DFT results

NiCl2 surface with (10-14) orientation, reaction Ni(PF3)* + 2 Cl* → Ni vacancy + NiCl2(PF3)(g) at a top Ni atom (originally bonded to 5 Cl), in-plane supercell area: 1.44 nm2 / HSE06-D3(BJ)//r2SCAN+rVV10 (remark: not checked against measurements; another spin state is close in energy) / etch product desorption energy: 3.38 eV
amorphous HfO2 with 6.7 F/nm², reaction Hf(Me2amd)* + 3 F* → Hf vacancy + HfF3(Me2amd)(g) (Me2amd = N,N'-dimethylacetamidinate) at a top Hf atom (originally bonded to 5 F and 1 O), in-plane supercell area: 1.19 nm2 / r2SCAN+rVV10 (remark: not checked against measurements; one patch of a glass that a learned potential made; the surface is metastable, as it has a lower form) / etch product desorption energy: 4.45 eV
amorphous ZrF4, reaction ZrCl2* + 2 F* → Zr vacancy + ZrF2Cl2(g) at a top Zr atom (originally bonded to 6 F), 1.39 nm² cell / rev-vdW-DF2//r2SCAN+rVV10 (remark: not checked against measurements; a state may be metastable; one site of one small amorphous model) / etch product desorption energy: 2.00 eV
surface-fluorinated monoclinic ZrO2(-111) (F coverage: 18.0 atoms/nm²), reaction ZrI4* → Zr vacancy + ZrI4(g) at a top Zr atom (originally bonded to already come out onto the surface, 6.4 Å from its site, and has 6 F), reconstructed surface, 1.33 nm² cell / HSE06-D3(BJ)//r2SCAN+rVV10 (remark: not checked against measurements; a state may be metastable; includes a rearrangement of the surface; the surface has many rebuilt forms, and lower ones may exist; the surface is metastable, as it has a lower form) / etch product desorption energy: 2.52 eV